Relaxed structures from a DFT study of interstitial Ti in Ga3AlP4 (P-43m)

They can include metastable forms and reference structures, such as a clean host or a free molecule. Learned potentials proposed many of the starting structures, and made any amorphous part.

A periodic cell (Al6Ga18P24Ti, charge +4), relaxed in r2SCAN:
49
Lattice="-5.4595 -5.4595 5.4595 -5.4595 5.4595 5.4595 -5.4595 0 -10.9189" pbc="T T T"
P -6.821 1.308 -6.863
Ga -8.198 -2.562 -5.474
Al -5.462 -0.003 -5.451
Ga -8.2 2.554 -5.475
P -9.568 -4.117 -4.111
P -6.805 -1.363 -4.082
P -9.578 1.307 -4.086
P -4.091 1.353 -4.122
Ga -10.841 2.809 -2.832
Ga -11.008 -2.653 -2.658
Ga -8.162 -0.004 -2.732
Ga -2.761 -0.029 -2.742
Ga -5.355 2.624 -2.644
P -6.803 -4.08 -1.355
P -9.502 -1.404 -1.394
P -4.113 -1.373 -1.382
P -12.287 1.346 -1.376
P -6.837 1.361 -1.372
P -9.575 4.06 -1.336
Ga -8.169 -2.746 0.022
Ti -13.655 -0.004 -0.018
Al -10.738 -0.01 -0.006
Al -5.469 -0.022 -0.016
Al -0.2 -0.012 -0.019
Ga -8.175 2.705 0.004
P -12.293 -1.375 1.342
P -4.101 1.361 1.341
P -6.845 4.103 1.349
P -6.823 -1.371 1.353
P -1.435 -1.406 1.371
P -9.526 1.374 1.388
Ga -5.579 2.626 2.615
Ga -5.485 -2.743 2.701
Ga -8.175 -0.029 2.715
Ga -2.779 -0.004 2.703
Ga -10.912 2.718 2.725
Ga -13.646 -0.01 2.892
P -6.868 -4.085 4.044
P -9.555 -1.353 4.083
P -4.136 -1.364 4.055
P -6.845 1.356 4.093
P -4.108 4.086 4.091
Ga -8.224 -2.754 5.421
Al -10.932 -0.028 5.445
Al -5.481 -0.004 5.423
Ga -8.226 2.714 5.41
P -6.824 -1.403 6.768
P -9.594 1.376 6.783
Ga -8.211 -0.011 7.997

A periodic cell (Al6Ga18P24Ti, charge +2, atomic moments summing to 1.3 μB), relaxed in r2SCAN with forces of up to 0.10 eV/Å left:
49
Lattice="-5.4595 -5.4595 5.4595 -5.4595 5.4595 5.4595 -5.4595 0 -10.9189" pbc="T T T"
P -6.811 -1.342 -9.564
P -6.85 1.358 -6.826
Ga -8.176 -2.701 -5.581
Al -5.39 0.056 -5.532
Ga -8.2 2.746 -5.483
P -6.767 -1.29 -4.152
P -9.587 -4.125 -4.118
P -9.567 1.399 -4.123
P -4.095 1.363 -4.077
Ga -11.063 -2.735 -2.768
Ga -8.157 0.154 -2.763
Ga -10.924 2.748 -2.755
Ti -8.168 -2.713 -2.749
Ga -2.7 0.005 -2.741
P -9.562 -1.343 -1.361
P -4.058 -1.338 -1.358
P -12.272 1.366 -1.396
P -6.79 1.397 -1.358
P -9.549 4.064 -1.366
Al -5.442 0.01 -0.008
Al -10.949 0.053 0.033
Ga -8.154 2.747 0.003
Ga -8.157 -2.724 0.138
P -12.257 -1.39 1.334
P -4.087 1.374 1.35
P -6.787 -1.331 1.384
P -9.512 1.364 1.352
P -6.805 4.114 1.355
Ga -10.896 -2.71 2.734
Ga -5.443 -2.729 2.721
Ga -13.635 -0.126 2.716
Ga -8.158 0.017 2.744
Ga -2.733 0.006 2.697
Ga -5.446 2.729 2.709
Ga -10.788 2.758 2.713
P -6.821 -4.071 4.071
P -9.525 -1.356 4.073
P -4.103 -1.336 4.069
P -12.259 1.341 4.13
P -6.805 1.386 4.087
Ga -8.192 -2.738 5.44
Al -5.457 0.014 5.446
Ga -8.159 2.739 5.449
Al -5.496 5.428 5.377
Al -10.833 -0.029 5.495
P -6.849 -1.337 6.786
P -9.528 1.396 6.819
Ga -8.197 0.009 8.17
P -9.541 -1.361 9.524

A periodic cell (Al6Ga18P24Ti, atomic moments summing to 1.5 μB), relaxed in r2SCAN:
49
Lattice="-5.4595 -5.4595 5.4595 -5.4595 5.4595 5.4595 -5.4595 0 -10.9189" pbc="T T T"
P -6.823 1.378 -6.831
Ga -8.271 -2.608 -5.547
Al -5.463 0.037 -5.455
Ga -8.193 2.747 -5.462
P -9.569 -4.131 -4.098
P -6.816 -1.29 -4.104
P -9.559 1.373 -4.095
P -12.282 4.083 -4.092
Ga -10.925 -2.741 -2.76
Ga -2.702 0.023 -2.752
Ga -5.371 -2.607 -2.652
Ga -8.183 0.025 -2.741
Ga -10.945 2.705 -2.726
P -9.498 -1.419 -1.431
P -12.284 1.323 -1.358
P -6.825 1.375 -1.367
P -4.04 -1.311 -1.323
P -9.612 4.037 -1.302
Al -10.815 -0.097 -0.11
Ga -8.165 -2.746 -0.008
Al -5.472 0.022 0.007
Ga -8.183 2.711 0.028
P -9.545 -4.083 1.363
P -6.819 -1.369 1.352
P -12.27 -1.33 1.35
P -9.56 1.323 1.354
Ti -12.308 1.388 1.389
P -4.095 1.375 1.362
P -6.818 4.083 1.369
Ga -10.915 -2.712 2.729
Ga -5.471 -2.745 2.703
Ga -8.195 -0.022 2.732
Ga -2.71 0.023 2.708
Ga -5.463 2.714 2.734
Ga -13.761 -0.121 2.847
P -4.139 -1.312 4.042
P -6.807 -4.093 4.096
P -9.543 -1.38 4.099
P -12.269 1.331 4.107
P -6.839 1.365 4.093
P -4.104 4.08 4.085
Ga -8.183 -2.742 5.452
Al -10.908 -0.028 5.456
Al -5.476 0.021 5.471
Ga -8.18 2.71 5.48
Al -5.454 5.434 5.451
P -6.824 -1.37 6.811
P -9.557 1.355 6.824
Ga -8.198 -0.024 8.19

A periodic cell (Al6Ga18P24Ti, charge -2), relaxed in r2SCAN:
49
Lattice="-5.4595 -5.4595 5.4595 -5.4595 5.4595 5.4595 -5.4595 0 -10.9189" pbc="T T T"
Ga -8.165 0.015 -8.206
P -6.831 1.369 -6.814
Ga -8.289 -2.672 -5.552
Al -10.928 0.007 -5.445
Al -5.476 0.004 -5.445
Ga -8.177 2.756 -5.441
P -9.614 -4.112 -4.105
P -6.816 -1.336 -4.1
P -9.558 1.372 -4.103
P -4.108 1.366 -4.091
P -12.269 4.095 -4.096
Ga -10.936 -2.755 -2.753
Ga -8.168 0.005 -2.756
Ga -2.715 0.013 -2.759
Ga -13.638 -0.009 -2.71
Ga -10.921 2.705 -2.728
Ga -5.376 -2.667 -2.62
P -9.503 -1.429 -1.436
P -12.234 1.317 -1.371
P -6.817 1.373 -1.369
P -6.812 -4.104 -1.287
P -4.043 -1.33 -1.321
P -9.578 4.06 -1.327
Al -10.804 -0.065 -0.122
Ga -8.189 -2.752 0.005
Al -5.476 0.009 0.002
Ga -8.18 2.703 0.014
P -12.242 -1.313 1.324
P -9.562 1.316 1.302
P -6.835 -1.355 1.356
Ti -12.311 1.418 1.4
P -4.097 1.365 1.36
P -6.812 4.086 1.37
Ga -10.936 -2.703 2.713
Ga -5.482 -2.737 2.693
Ga -8.216 0.007 2.717
Ga -5.462 2.719 2.74
Ga -13.743 -0.04 2.837
P -4.135 -1.329 4.045
P -6.821 -4.098 4.081
P -9.555 -1.369 4.096
P -6.835 1.358 4.103
P -4.1 4.085 4.092
Ga -8.187 -2.733 5.445
Al -5.458 5.453 5.443
Al -10.906 -0.011 5.468
Ga -8.169 2.715 5.497
P -6.833 -1.366 6.814
P -9.547 1.349 6.837

A periodic cell (Al6Ga18P24Ti, charge -2, atomic moments summing to 1.5 μB), relaxed in r2SCAN:
49
Lattice="-5.4595 -5.4595 5.4595 -5.4595 5.4595 5.4595 -5.4595 0 -10.9189" pbc="T T T"
P -6.815 1.368 -6.829
Ga -8.302 -2.635 -5.572
Al -5.466 0.011 -5.454
Ga -8.193 2.73 -5.462
P -9.571 -4.109 -4.12
P -6.811 -1.348 -4.111
P -9.565 1.366 -4.092
P -12.268 4.096 -4.092
Ga -10.92 -2.747 -2.767
Ga -8.17 0.008 -2.757
Ga -2.695 0.029 -2.751
Ga -10.95 2.689 -2.714
Ga -5.457 2.728 -2.733
Ga -5.345 -2.634 -2.619
P -9.497 -1.427 -1.437
P -6.831 1.367 -1.364
P -4.032 -1.277 -1.308
P -12.291 1.323 -1.334
P -9.605 4.016 -1.303
Al -10.824 -0.113 -0.1
Ga -8.163 -2.753 -0.016
Al -5.468 0.03 0.019
Ga -8.193 2.689 0.038
P -12.25 -1.366 1.33
P -6.825 -1.357 1.349
P -9.549 -4.094 1.354
P -9.582 1.317 1.359
Ti -12.324 1.355 1.412
P -4.092 1.388 1.36
P -6.819 4.095 1.363
Ga -5.47 -2.715 2.703
Ga -8.2 -0.02 2.73
Ga -2.708 0.027 2.695
Ga -5.464 2.739 2.735
Ga -13.757 -0.114 2.845
P -4.146 -1.274 4.031
P -6.806 -4.083 4.09
P -9.554 -1.369 4.095
P -12.246 1.349 4.113
P -6.845 1.373 4.089
P -4.103 4.089 4.094
Ga -8.184 -2.714 5.448
Al -5.456 5.446 5.445
Al -10.901 -0.017 5.464
Al -5.488 0.029 5.462
Ga -8.176 2.737 5.483
P -6.825 -1.354 6.812
P -9.552 1.364 6.829
Ga -8.196 -0.02 8.196

A periodic cell (Al6Ga18P24Ti, charge -1, atomic moments summing to 1 μB), relaxed in r2SCAN:
49
Lattice="-5.4595 -5.4595 5.4595 -5.4595 5.4595 5.4595 -5.4595 0 -10.9189" pbc="T T T"
P -6.822 1.375 -6.834
Ga -8.276 -2.617 -5.543
Al -5.461 0.03 -5.458
Ga -8.191 2.738 -5.46
Al -10.91 5.441 -5.465
P -9.581 -4.112 -4.104
P -6.811 -1.31 -4.11
P -9.565 1.372 -4.095
P -12.279 4.091 -4.096
Ga -10.926 -2.737 -2.762
Ga -8.173 0.022 -2.752
Ga -2.701 0.022 -2.754
Ga -13.652 -0.022 -2.72
Ga -10.949 2.701 -2.722
Ga -5.376 -2.616 -2.645
P -9.497 -1.413 -1.434
P -6.826 1.374 -1.363
P -4.041 -1.309 -1.324
P -12.282 1.324 -1.346
P -9.6 4.036 -1.311
Al -10.826 -0.107 -0.098
Ga -8.166 -2.74 -0.007
Al -5.472 0.021 0.008
Ga -8.184 2.706 0.034
P -12.252 -1.361 1.331
P -9.543 -4.086 1.36
P -6.82 -1.359 1.356
P -9.574 1.325 1.35
Ti -12.321 1.379 1.404
P -4.093 1.374 1.36
P -6.813 4.089 1.371
Ga -10.917 -2.719 2.726
Ga -5.47 -2.739 2.701
Ga -8.204 -0.019 2.726
Ga -2.708 0.022 2.705
Ga -5.464 2.718 2.735
Ga -13.742 -0.118 2.831
P -4.138 -1.307 4.044
P -6.806 -4.095 4.091
P -9.549 -1.376 4.1
P -12.263 1.35 4.123
P -6.844 1.362 4.093
P -4.104 4.08 4.088
Ga -8.181 -2.735 5.447
Al -10.91 -0.02 5.458
Al -5.48 0.021 5.47
Ga -8.18 2.715 5.484
P -6.83 -1.361 6.81
P -9.553 1.352 6.828

A periodic cell (Al6Ga18P24Ti, charge +1, atomic moments summing to 2.1 μB), relaxed in r2SCAN with forces of up to 0.10 eV/Å left:
49
Lattice="-5.4595 -5.4595 5.4595 -5.4595 5.4595 5.4595 -5.4595 0 -10.9189" pbc="T T T"
P -6.824 1.37 -6.826
Ga -8.31 -2.627 -5.582
Ga -8.199 2.738 -5.471
Al -5.467 0.022 -5.45
P -9.574 -4.113 -4.105
P -6.819 -1.355 -4.103
P -9.554 1.368 -4.097
P -12.274 4.094 -4.086
Ga -10.935 -2.74 -2.752
Ga -8.176 0.015 -2.748
Ga -2.699 0.022 -2.748
Ga -10.932 2.708 -2.735
Ga -5.334 -2.624 -2.616
P -9.498 -1.421 -1.434
P -12.287 1.34 -1.362
P -6.823 1.371 -1.372
P -4.028 -1.301 -1.305
P -9.608 4.033 -1.302
Al -10.818 -0.102 -0.107
Ga -8.179 -2.743 -0.001
Al -5.47 0.027 0.015
Ga -8.172 2.711 0.021
P -12.269 -1.36 1.35
P -6.832 -1.36 1.349
P -9.549 -4.091 1.364
P -9.558 1.337 1.358
Ti -12.31 1.388 1.391
P -4.091 1.379 1.362
P -6.818 4.089 1.367
Ga -10.905 -2.721 2.735
Ga -5.481 -2.739 2.697
Ga -8.192 -0.02 2.741
Ga -2.713 0.025 2.705
Ga -5.46 2.721 2.73
Ga -13.756 -0.122 2.841
P -4.155 -1.301 4.028
P -6.812 -4.087 4.092
P -9.544 -1.376 4.097
P -12.264 1.349 4.113
P -6.839 1.373 4.088
P -4.103 4.083 4.087
Al -5.46 5.439 5.439
Ga -8.184 -2.734 5.453
Al -10.896 -0.023 5.463
Al -5.485 0.025 5.467
Ga -8.169 2.716 5.487
P -6.827 -1.364 6.816
P -9.552 1.363 6.828
Ga -8.205 -0.024 8.188

A periodic cell (Al6Ga18P24Ti, charge +3, atomic moments summing to 0.7 μB), relaxed in r2SCAN with forces of up to 0.16 eV/Å left:
49
Lattice="-5.4595 -5.4595 5.4595 -5.4595 5.4595 5.4595 -5.4595 0 -10.9189" pbc="T T T"
P -6.817 -1.342 -9.557
P -6.852 1.35 -6.819
Ga -8.182 -2.706 -5.63
Al -5.383 0.062 -5.522
Ga -8.205 2.751 -5.488
P -9.541 -4.105 -4.108
P -6.799 -1.343 -4.128
P -9.567 1.393 -4.132
P -4.09 1.352 -4.063
Ga -10.922 2.747 -2.765
Ga -11.065 -2.712 -2.746
Ti -8.171 -2.715 -2.746
Ga -2.682 0.006 -2.726
Ga -8.176 0.162 -2.745
P -9.548 -1.352 -1.359
P -4.048 -1.336 -1.352
P -12.264 1.352 -1.42
P -6.788 1.391 -1.353
P -9.564 4.053 -1.355
Al -5.437 0.009 -0.007
Al -10.966 0.057 0.034
Ga -8.149 2.75 0.003
Ga -8.169 -2.71 0.147
P -12.251 -1.406 1.332
P -9.501 1.347 1.333
P -4.093 1.386 1.348
P -6.784 -1.33 1.38
P -6.807 4.117 1.353
Ga -10.892 -2.713 2.741
Ga -5.445 -2.733 2.717
Ga -13.637 -0.159 2.718
Ga -8.153 0.015 2.747
Ga -2.738 0.017 2.686
Ga -5.447 2.74 2.715
Ga -10.746 2.751 2.715
P -6.819 -4.055 4.085
P -9.534 -1.345 4.07
P -4.107 -1.327 4.053
P -12.273 1.355 4.086
P -6.8 1.386 4.084
Ga -8.201 -2.726 5.444
Al -5.456 0.011 5.44
Ga -8.15 2.732 5.449
Al -5.513 5.431 5.392
Al -10.837 -0.027 5.499
P -6.843 -1.334 6.784
P -9.533 1.404 6.809
Ga -8.209 0.006 8.159
P -9.545 -1.344 9.536

A periodic cell (Al6Ga18P24Ti, charge +4), relaxed in r2SCAN:
49
Lattice="-5.4595 -5.4595 5.4595 -5.4595 5.4595 5.4595 -5.4595 0 -10.9189" pbc="T T T"
P -6.8 -1.344 -9.539
Ga -8.164 -0.001 -8.167
P -6.819 1.376 -6.838
Ga -8.219 -2.747 -5.484
Al -5.478 0 -5.489
Ga -8.17 2.713 -5.472
Al -10.841 -0.065 -5.4
P -9.562 -4.088 -4.114
P -6.865 -1.348 -4.148
P -9.555 1.387 -4.111
Ga -5.666 -2.731 -2.754
Ga -8.225 -0.014 -2.77
Ga -10.921 -2.744 -2.749
Ga -13.622 -0.013 -2.727
Ga -2.736 0.203 -2.747
Ga -10.924 2.709 -2.746
P -6.886 -4.123 -1.364
P -9.56 -1.359 -1.393
P -4.096 -1.371 -1.381
P -6.813 1.333 -1.432
P -12.293 1.387 -1.381
P -9.587 4.113 -1.409
P -14.982 -1.344 -1.344
Ga -8.199 2.725 -0.21
Al -11.006 -0.068 -0.097
Ga -8.23 -2.717 -0.035
Al -16.37 0.002 -0.001
Al -5.523 0.068 0.048
P -9.593 -4.07 1.318
P -6.809 -1.414 1.322
P -4.039 1.339 1.33
P -6.832 4.095 1.35
P -12.295 -1.357 1.357
P -9.556 1.365 1.355
Ga -10.943 -2.721 2.687
Ga -5.451 -2.718 2.738
Ga -8.197 -0.181 2.71
Ga -13.68 -0.007 2.676
Ti -8.189 2.739 2.71
Ga -5.261 2.733 2.717
P -6.797 -4.071 4.106
P -9.582 -1.414 4.102
P -4.092 -1.357 4.066
P -6.837 1.366 4.072
Al -10.858 0.071 5.376
Ga -8.157 -2.714 5.457
Ga -8.189 2.728 5.639
P -6.827 -1.357 6.819
P -9.577 1.336 6.858

A periodic cell (Al6Ga18P24Ti, charge +3, atomic moments summing to 0.7 μB), relaxed in r2SCAN:
49
Lattice="-5.4595 -5.4595 5.4595 -5.4595 5.4595 5.4595 -5.4595 0 -10.9189" pbc="T T T"
P -9.517 -1.413 -6.849
P -6.817 1.301 -6.812
P -9.571 4.049 -6.805
Ga -8.116 2.748 -5.525
Al -10.92 5.44 -5.456
Ga -8.23 -2.71 -5.396
Al -5.423 -0.018 -5.438
P -9.519 -4.156 -4.092
P -6.77 -1.417 -4.094
P -4.09 1.344 -4.067
P -9.535 1.368 -4.088
Ga -10.904 -2.883 -2.73
Ti -10.894 -0.029 -2.724
Ga -8.012 -0.031 -2.711
Ga -2.714 -0.039 -2.721
Ga -5.431 2.7 -2.702
Ga -10.891 2.872 -2.716
P -9.527 -1.394 -1.325
P -4.065 -1.387 -1.347
P -12.254 1.349 -1.338
P -6.782 1.354 -1.323
P -9.51 4.09 -1.323
Al -5.423 -0.039 0.016
Ga -8.166 2.703 0.025
Ga -8.08 -2.84 0.106
Al -10.902 -0.036 0.18
P -12.298 -1.424 1.414
P -6.8 -1.375 1.383
P -4.084 1.344 1.388
P -9.511 1.355 1.405
P -6.815 4.07 1.373
Ga -5.455 -2.763 2.729
Ga -8.168 -0.035 2.746
Ga -2.721 -0.025 2.716
Ga -5.462 2.706 2.714
Ga -13.623 -0.023 2.768
Ga -10.871 2.707 2.767
P -6.799 -4.124 4.088
P -9.547 -1.371 4.101
P -12.257 1.348 4.091
P -6.824 1.361 4.083
Al -5.454 -0.045 5.322
Ga -8.265 -2.84 5.371
Al -10.922 -0.035 5.471
Ga -8.178 2.701 5.461
P -6.833 -1.402 6.793
P -9.561 1.354 6.809
P -6.83 4.087 6.811
Ga -8.32 -0.048 8.175

A periodic cell (Al6Ga18P24Ti, charge +2, atomic moments summing to 1.5 μB), relaxed in r2SCAN:
49
Lattice="-5.4595 -5.4595 5.4595 -5.4595 5.4595 5.4595 -5.4595 0 -10.9189" pbc="T T T"
P -9.521 -1.283 -6.769
P -6.841 1.381 -6.83
Ga -8.206 -2.743 -5.453
Al -5.499 -0.027 -5.49
Ga -8.224 2.726 -5.477
P -9.6 -4.093 -4.12
P -6.863 -1.36 -4.095
P -4.116 1.348 -4.115
P -9.603 1.393 -4.115
Ga -10.985 -2.739 -2.782
Ga -5.529 -2.749 -2.754
Ga -8.223 0.042 -2.78
Ga -10.977 2.733 -2.757
Ga -5.519 2.728 -2.772
Ga -2.9 -0.188 -2.636
P -9.671 -1.282 -1.464
P -6.894 -4.12 -1.368
P -12.354 1.378 -1.407
P -6.866 1.375 -1.387
P -9.618 4.079 -1.39
P -4.218 -1.443 -1.297
Ga -8.352 -2.583 -0.154
Al -11.003 0.034 -0.02
Al -5.512 0.038 -0.006
Ga -8.26 2.732 -0.041
P -12.326 -1.361 1.339
P -1.416 -1.355 1.341
P -9.612 1.371 1.342
P -4.125 1.37 1.344
P -6.869 4.088 1.343
Ti -6.899 -4.068 1.38
P -6.872 -1.339 1.352
Ga -13.73 -0.041 2.702
Ga -8.24 0.039 2.703
Ga -2.733 0.037 2.706
Ga -5.477 2.732 2.726
Ga -5.356 -2.561 2.805
P -6.853 -4.111 4.033
P -9.539 -1.421 4.005
P -6.869 1.372 4.068
P -4.125 4.077 4.082
Al -10.879 -0.133 5.334
Ga -8.216 -2.741 5.431
Al -5.48 5.431 5.431
Al -5.516 0.036 5.463
Ga -8.214 2.711 5.465
P -6.878 -1.364 6.782
P -9.625 1.34 6.805
Ga -8.24 -0.037 8.182

A periodic cell (Al6Ga18P24Ti, charge +3, atomic moments summing to 0.8 μB), relaxed in r2SCAN:
49
Lattice="-5.4595 -5.4595 5.4595 -5.4595 5.4595 5.4595 -5.4595 0 -10.9189" pbc="T T T"
P -9.506 -1.263 -6.75
P -6.841 1.389 -6.828
Al -5.498 -0.03 -5.504
Ga -8.224 2.731 -5.476
Ga -8.198 -2.74 -5.449
P -9.596 -4.083 -4.114
P -6.849 -1.356 -4.089
P -9.6 1.399 -4.118
Ga -5.515 -2.756 -2.763
Ga -10.995 -2.735 -2.788
Ga -8.22 0.047 -2.79
Ga -10.976 2.732 -2.761
Ga -5.524 2.729 -2.761
Ga -2.881 -0.199 -2.628
P -9.687 -1.262 -1.485
P -6.9 -4.11 -1.351
P -12.357 1.385 -1.413
P -6.867 1.367 -1.383
P -9.616 4.077 -1.396
P -4.218 -1.447 -1.301
Ga -8.383 -2.583 -0.206
Ga -8.267 2.731 -0.053
Al -11.011 0.04 -0.021
Al -5.512 0.027 -0.007
P -9.556 -4.097 1.33
P -12.322 -1.36 1.343
P -6.876 -1.399 1.345
P -1.42 -1.358 1.34
P -9.6 1.361 1.336
P -4.131 1.361 1.348
P -6.864 4.088 1.339
Ti -6.919 -4.053 1.393
Ga -13.735 -0.044 2.7
Ga -8.238 0.021 2.698
Ga -2.724 0.04 2.705
Ga -5.47 2.727 2.737
Ga -5.324 -2.572 2.852
P -6.836 -4.095 4.036
P -9.538 -1.424 4.006
P -6.875 1.364 4.06
P -4.128 4.077 4.083
Al -10.883 -0.141 5.332
Ga -8.23 -2.738 5.443
Al -5.468 5.427 5.444
Al -5.522 0.043 5.469
Ga -8.211 2.709 5.456
P -6.892 -1.354 6.779
P -9.653 1.352 6.814
Ga -8.247 -0.036 8.192

A periodic cell (Al6Ga18P24Ti, charge +4), relaxed in r2SCAN with forces of up to 0.14 eV/Å left:
49
Lattice="-5.4595 -5.4595 5.4595 -5.4595 5.4595 5.4595 -5.4595 0 -10.9189" pbc="T T T"
Ga -8.178 -0.033 -8.177
P -9.544 -1.374 -6.806
P -6.855 1.37 -6.828
Ga -8.182 -2.766 -5.473
Al -5.566 -0.086 -5.541
Ga -8.247 2.695 -5.475
Al -10.866 5.376 -5.405
P -9.575 -4.089 -4.118
P -12.28 -1.37 -4.08
P -6.861 -1.374 -4.092
P -4.11 1.344 -4.104
P -9.598 1.353 -4.112
Ga -5.5 -2.742 -2.774
Ga -8.252 -0.022 -2.78
Ga -10.945 -2.778 -2.744
Ga -2.758 -0.198 -2.744
Ga -13.643 -0.024 -2.709
Ga -10.948 2.705 -2.745
Ga -5.679 2.7 -2.747
P -9.613 -1.371 -1.407
P -4.144 -1.44 -1.356
P -6.911 1.306 -1.357
P -12.295 1.351 -1.378
P -9.583 4.082 -1.386
Ga -8.21 -2.754 -0.206
Al -5.423 0.041 -0.078
Al -10.96 -0.028 -0.025
Ga -8.252 2.719 -0.03
P -12.347 -1.374 1.318
P -9.614 1.36 1.319
P -6.828 4.018 1.326
P -6.856 -1.391 1.354
P -1.393 -1.376 1.356
P -4.14 1.306 1.406
Ga -5.292 -2.757 2.714
Ti -8.212 -2.746 2.711
Ga -13.716 -0.034 2.688
Ga -8.219 0.164 2.717
Ga -5.472 2.716 2.743
P -12.292 1.305 4.021
P -6.861 -4.116 4.073
P -9.575 -1.401 4.078
P -6.818 1.357 4.11
P -4.113 4.082 4.065
Al -11.007 0.037 5.503
Al -5.472 -0.03 5.456
Ga -8.179 2.719 5.457
Ga -8.208 -2.762 5.636
P -9.52 1.307 6.785

A periodic cell (Al6Ga18P24Ti, charge +3, atomic moments summing to 0.7 μB), relaxed in r2SCAN:
49
Lattice="-5.4595 -5.4595 5.4595 -5.4595 5.4595 5.4595 -5.4595 0 -10.9189" pbc="T T T"
P -6.802 1.311 -6.843
Ga -8.18 -2.586 -5.46
Ga -8.167 2.578 -5.452
Al -5.442 -0.01 -5.44
P -9.55 -4.104 -4.085
P -6.784 -1.369 -4.068
P -9.547 1.308 -4.08
Ga -10.82 2.773 -2.787
Ga -10.98 -2.685 -2.672
Ga -8.141 -0.007 -2.719
Ga -2.729 -0.026 -2.734
Ga -5.342 2.649 -2.665
P -9.488 -1.414 -1.388
P -4.082 -1.371 -1.369
P -12.259 1.369 -1.38
P -6.803 1.361 -1.364
P -9.546 4.065 -1.325
Ga -8.145 -2.75 0.025
Ti -13.628 -0.013 -0.01
Al -10.732 -0.02 -0.002
Al -5.443 -0.019 0
Al -0.149 -0.019 -0.001
Ga -8.152 2.704 0.01
P -9.522 -4.113 1.347
P -12.242 -1.388 1.376
P -6.802 -1.373 1.366
P -9.505 1.365 1.395
P -4.076 1.359 1.361
P -6.821 4.097 1.359
Ga -5.458 -2.742 2.72
Ga -8.154 -0.03 2.733
Ga -2.739 -0.014 2.715
Ga -5.541 2.648 2.656
Ga -10.887 2.715 2.739
Ga -13.618 -0.019 2.878
P -6.837 -4.093 4.065
P -9.53 -1.361 4.098
P -4.106 -1.363 4.067
P -12.241 1.369 4.112
P -6.821 1.351 4.109
P -4.099 4.064 4.083
Ga -8.196 -2.754 5.441
Al -5.454 -0.011 5.441
Ga -8.199 2.712 5.433
Al -10.903 -0.027 5.46
P -6.806 -1.4 6.785
P -9.564 1.373 6.804
P -6.848 4.042 6.846
Ga -8.182 -0.01 8.035

A periodic cell (Al6Ga18P24Ti, charge +3, atomic moments summing to 0.8 μB), relaxed in r2SCAN with forces of up to 0.10 eV/Å left:
49
Lattice="-5.4595 -5.4595 5.4595 -5.4595 5.4595 5.4595 -5.4595 0 -10.9189" pbc="T T T"
P -9.546 -1.323 -6.802
P -6.834 1.404 -6.808
Al -10.906 -5.379 -5.471
Ga -8.211 -2.713 -5.458
Al -5.46 0.065 -5.453
Ga -8.196 2.761 -5.446
P -6.752 -1.407 -4.155
P -9.551 -4.059 -4.062
P -9.587 1.399 -4.041
Ga -11.103 2.921 -2.866
Ga -8.091 -0.152 -2.835
Ga -10.953 -2.692 -2.739
Ga -5.456 -2.718 -2.696
Ga -2.752 0.085 -2.672
P -4.12 -1.32 -1.369
P -12.232 1.391 -1.361
Ti -9.519 1.453 -1.381
P -6.832 -4.062 -1.337
P -14.994 -1.316 -1.322
P -9.561 -1.33 -1.342
P -6.873 1.4 -1.333
P -9.556 4.098 -1.344
Al -5.471 0.011 0.042
Ga -8.161 -2.687 0.052
Al -11.003 -0.102 0.129
Ga -8.046 2.915 0.207
P -1.464 -1.225 1.288
P -9.561 -4.054 1.378
P -6.811 -1.342 1.395
P -9.528 1.391 1.353
P -4.125 1.426 1.367
P -12.347 -1.388 1.453
P -6.742 4.236 1.484
Ga -10.902 -2.695 2.759
Ga -5.452 -2.69 2.757
Ga -8.149 -0.003 2.76
Ga -13.651 0.055 2.759
Ga -2.781 0.08 2.756
Ga -5.431 2.762 2.783
P -6.828 -4.024 4.116
P -9.565 -1.322 4.114
P -6.827 1.413 4.114
Ga -8.229 2.755 5.446
Ga -8.203 -2.691 5.472
Al -5.497 0.003 5.474
Al -10.88 0.075 5.477
P -6.839 -1.346 6.834
P -9.531 1.42 6.869
Ga -8.181 0.002 8.181

A periodic cell (Al6Ga18P24Ti, charge +2, atomic moments summing to 1.3 μB), relaxed in r2SCAN:
49
Lattice="-5.4595 -5.4595 5.4595 -5.4595 5.4595 5.4595 -5.4595 0 -10.9189" pbc="T T T"
P -6.823 1.323 -6.841
Ga -8.218 2.695 -5.589
Ga -8.221 -2.751 -5.466
Al -5.522 0.007 -5.394
P -9.587 -4.1 -4.106
P -6.827 -1.436 -4.095
P -9.591 1.302 -4.116
P -4.076 1.32 -4.091
Ga -10.939 -2.75 -2.737
Ga -8.201 -0.163 -2.723
Ga -2.722 -0.024 -2.698
Ga -11.062 2.711 -2.723
Ti -8.194 2.711 -2.727
P -4.099 -1.38 -1.359
P -9.575 -1.432 -1.34
P -12.323 1.321 -1.348
P -6.807 1.304 -1.33
P -9.593 4.107 -1.327
Ga -8.179 -2.751 0.025
Al -10.882 0.007 -0.042
Al -5.412 -0.061 0.072
Ga -8.198 2.709 0.136
P -12.273 -1.356 1.35
P -6.833 -1.388 1.384
P -1.403 -1.376 1.353
P -9.576 1.322 1.398
P -4.091 1.359 1.384
P -6.817 4.09 1.391
Ga -5.468 -2.761 2.74
Ga -8.181 -0.026 2.743
Ga -2.755 -0.03 2.733
Ga -13.663 0.121 2.744
Ga -5.468 2.702 2.734
Ga -10.79 -2.757 2.754
Ga -10.914 2.711 2.757
P -6.828 -4.113 4.107
P -9.535 -1.369 4.125
P -4.108 -1.384 4.097
P -12.27 1.362 4.125
P -6.843 1.362 4.089
P -4.122 4.094 4.08
Al -5.537 -0.062 5.41
Ga -8.185 -2.762 5.471
Al -10.921 -0.022 5.474
Ga -8.214 2.696 5.462
Al -5.479 5.434 5.464
P -6.84 -1.388 6.84
P -9.568 1.349 6.831
Ga -8.211 -0.022 8.171
